BaS2 [Immm] | r2SCAN+rVV10 (remark: has imaginary modes) | min. phonon freq. (imag. as negative) -11 cm-1 | phonon cut-off frequency ν$_{max}$ 489 cm-1
GaVO3 [Pnma] | r2SCAN+U (remark: has imaginary modes) | min. phonon freq. (imag. as negative) -33 cm-1 | phonon cut-off frequency ν$_{max}$ 735 cm-1 | highest LO phonon frequency at Γ 735 cm-1
Ba3SiO [Imma] | r2SCAN+rVV10 (remark: has imaginary modes) | min. phonon freq. (imag. as negative) -24 cm-1
Al2V4O9 [C2/c] | r2SCAN+U (remark: has imaginary modes) | min. phonon freq. (imag. as negative) -184 cm-1 | phonon cut-off frequency ν$_{max}$ 742 cm-1 | highest LO phonon frequency at Γ 734 cm-1